First-principles data

compound & space group & case & functional & volume [Å³ per atom] \\
\hline
GaBNP & P$\bar{6}$m2 & at p = 1 GPa & PET-OMat-S+D3(BJ) (machine-learned potential) & 15.0 \\
intermetallic ScTaGa$_2$ & Pmn2$_1$ & - & PET-OMat-S (machine-learned potential) & 18.1 \\